First-principles data

crystal; space group; theory; formation energy [eV/atom]
ScGaO3; No. 161; SevenNet-0 (machine-learned potential); -2.69